Computed values

PtGa in No. 194 | r2SCAN | hyperbolic bandwidth: 0.00 eV | ⟨ε2^inter⟩ (800–2500 nm): 7.8